Computed values

Q: What does RPBE//rev-vdW-DF2 give for the reaction SiH3SiH2SiH2* → SiH3SiH2* + SiH2* on Si-terminated CoSi2(111) (remark: not checked against measurements; a pose with a barely broken bond is lower; a bond is so stretched that an adsorbate may be little more than its pieces)?
A: The reaction energy relative to isolated adsorbed species, without coadsorbate interactions is -0.88 eV.

Q: What does rev-vdW-DF2 give for the reaction CF3C(O)2CHC(CF3)O* → hfac* + O* on Ir(211) (hfac: hexafluoroacetylacetonate) (remark: not checked against measurements)?
A: The reaction energy relative to isolated adsorbed species, without coadsorbate interactions is -1.03 eV.